Simulation summary

L12 YPd3 (Pm-3m), (221) surface by r²SCAN -> work function Φ 3.87 eV
CaCu₂Al₃ (P6/mmm), (11-21) face by r²SCAN -> work function Φ 4.01 eV
ScPdSi (Pnma), (210) face by r²SCAN -> work function Φ 4.35 eV
TbMnSi (P4/nmm), (103) surface by r²SCAN -> work function Φ 3.49 eV
Zr2Ni2Cu (Immm), (011) surface, no spin by r²SCAN -> work function Φ 3.56 eV
Pd8In2As (P4/mmm), (113) surface by r²SCAN -> work function Φ 4.73 eV
Fe13Ge2 (P-1), (012) surface by r²SCAN -> work function Φ 4.34 eV
Pd₃B (C2/m), (001) face by r²SCAN -> work function Φ 4.73 eV
Mn₆Rh₆Ga₃Ge (R-3m), (11-20) face by r²SCAN -> work function Φ 4.53 eV
HoWC2 (Pnma), (101) surface by r²SCAN -> work function Φ 2.71 eV
CrB-type ScGa, (111) face by r²SCAN -> work function Φ 4.08 eV
HfTcB2 (Pnma), (201) surface by r²SCAN -> work function Φ 4.16 eV
YPd₂In (P6₃/mmc), (10-10) face by r²SCAN -> work function Φ 3.86 eV
Fe₃Co₇ (C2/m), (201) face by r²SCAN -> work function Φ 4.39 eV
La₅Bi₄Se (Immm), (105) face by GGA-PBEsol -> work function Φ 3.50 eV
SrPd₂Sn₂ (P2₁/m), (010) face by r²SCAN -> work function Φ 3.90 eV